## pristine Al(110) after an uptake of 2.2 Cl atoms nm⁻², recoil ejection of Cl from the surface, outermost Cl atom with 1 Cl-Al bond to the surface, recoil along the outward surface normal, 0.90 nm² cell, 0 K
PBEsol on r2SCAN geometries results
remark: the same calculation in r2SCAN missed its lab check on differences between elements' cohesive energies
energy required to fully detach neutral Cl without re-optimisation of any atomic positions: 3.94 eV

## H interstitial in low-density amorphous InGaZnO4 (5.53 g/cm³), mean across sites
HISS + transition-state theory with r2SCAN prefactors results
remark: a learned potential made the glass; not checked against measurements; only 11 of 32 sites gave a value; in r2SCAN it would probably ionise first at some sites; a larger cell would probably lower r2SCAN's barrier at some sites
log10 of the hop rate (s⁻¹) for the lowest-barrier jump of metal-bound H to form a hydroxyl, charge state -1, 250 °C: 0.9

## aqueous Si(OH)2F-OSi(OH)3 + HF reaction (Si–O cleavage, SiO2 cluster model), 2 extra explicit H2O, [etchant] = 1 M, associative pathway
r2SCAN-D4/SMD//B3LYP-D4 results
remark: this method missed its lab check; the change with temperature is unreliable
log10 of the Eyring rate constant per bond (s⁻¹) at 80 °C and 1 M etchant: 6.4

## H_i defect in amorphous In-Ge oxide, cation ratio In:Ge = 5:1, EF at CBM, ½H2 as reference state, 155-atom structure no. 6
DD-PBE0 results
remark: a learned potential made the glass; not checked against measurements; includes a lasting rearrangement of the glass
lowest formation energy over all sites for a hydroxyl next to two trapped electrons at charge -1: 0.40 eV

## aqueous conversion of [Hf(C4H3O6)(H2O)5]⁺ (dodecahedral, singlet, ligand bound by 1 alcohol O and 2 carboxyl O, protonated at alcohol O) to [Hf(C4H4O6)(OH)(H2O)4]⁺ (pentagonal bipyramidal, singlet, ligand bound by 1 alcohol O and 1 carboxyl O, protonated at alcohol O and carboxyl O), balanced by liquid water; ligand, in any protonation state: L-tartrate
ωB97M-V/SMD//B3LYP-D4 with 12 explicit outer waters and a learned potential's vibrations results
remark: not checked against measurements; unsure by about 10 kJ/mol
standard Gibbs free energy change at 25 °C: 27.0 kJ/mol

## N5 Ta4 (I4/m, No. 87), scandium atom occupying a tantalum lattice site, rich limits from the elemental reference phases or the onset of spontaneous vacancy formation, neglecting secondary compound phases
PBEsol on r2SCAN geometries results
remark: not checked against measurements
heat of solution of bulk scandium at the Ta-rich limit: -1.58 eV
heat of solution of bulk scandium at the N-rich limit: -4.42 eV

## gaseous InCl3, name: indium trichloride
binary-encounter-Bethe (BEB) theory on Hartree-Fock orbitals with an ωB97M-V threshold results
remark: not checked against measurements
total electron impact ionisation cross-section at 12 eV: 0.0175 Å²

## amorphous Ga2O3, Ga atom (bonded to 5 O; 3.63 Å from the defect) at an O vacancy (charge +2; the missing O was bonded to 3 Ga; nearest metals Ga at 2.1 Å, Ga at 2.2 Å, Ga at 3.0 Å, Ga at 3.1 Å and Ga at 3.3 Å)
LAK on r2SCAN geometries results
remark: such values missed their lab check; a learned potential made the glass; the sign means little, as η is near 1
⁷¹Ga quadrupolar coupling constant C_Q: 17.3 MHz

## β-trisilicon tetranitride (P63/m, No. 176), complex formed by a hafnium atom occupying a silicon lattice site and a magnesium atom occupying a silicon lattice site, spin-polarized, total moment 1 μB at charge state +1 and 0 μB at charge state 0, not the lowest-energy structure but a metastable one at charge state 0
r²SCAN results
remark: one charge would lose its carrier to a band; depends on the cell's size; such values missed their lab check
reorganisation energy λ for q = +1, starting at the q = 0 equilibrium geometry: 0.25 eV
HR factor, q = +1, starting at the q = 0 geometry: 2.6
effective mode energy in charge state +1, one-dimensional +1/0 configuration coordinate: 46 meV
reorganisation energy λ for q = 0, starting at the q = +1 equilibrium geometry: 0.28 eV
HR factor, q = 0, starting at the q = +1 geometry: 2.9
effective mode energy in charge state 0, one-dimensional +1/0 configuration coordinate: 61 meV

## C solutes at the coherent Σ3 (112) twin, tilt axis [1-10], in bcc W, segregant areal density 1.36 nm^-2
RPBE results
remark: the same calculation in r2SCAN missed its lab check
most negative segregation energy among the sites, from the most stable site in bulk W (negative = attractive): -1.56 eV

## copper (Fm-3m, No. 225), randomly placed Sb atoms on Cu sites, c = 2.9/100 per lattice site
PBEsol results
typical Sb–Sb NN distance: 4.01 angstrom
typical nearest-neighbor distance from Sb to Cu: 2.57 angstrom
typical Cu–Cu NN distance: 2.49 angstrom

## Al(CH3)2ClI* → Al(CH3)2Cl* + I* on Al/Cu-terminated θ-CuAl2(101)
rev-vdW-DF2 results
aluminum-iodine distance in the activated complex (bond being broken): 3.87 angstrom
magnitude of the TS imaginary frequency with the slab atoms held fixed: 29 1/cm
net adsorbate charge at the transition state from Bader analysis: -0.67 e
zero-point energy correction to the forward activation energy: -0.01 eV